DFT results

MACE-MPA-0 (machine-learned potential) predicts that HfSn3Se8 (space group Cmmm) has a lowest zone-center optical phonon frequency (negative if imaginary) of -58.20 cm^-1.